Computed values

bare Pd(111) surface, ordered monolayer of the phosphonic acid C10H6F17O3P (R-PO(OH)2 → RPO3H* + ½ H2, R = 1H,1H,2H,2H-perfluorodecyl) | optB88-vdW on rev-vdW-DF2 geometries (remark: this kind of calculation missed its lab check; r2SCAN+rVV10's magnetism here may be an artefact; at one density or more, without spin, though the layer may be magnetic) | surface density that minimises the energy per adsorbed molecule (2.54, 3.05 and 3.81 compared) 3.05 molecules/nm²